DFT results

[GGA-PBEsol] Ca3YO4 (space group I4/mmm): bulk elastic modulus = 128 GPa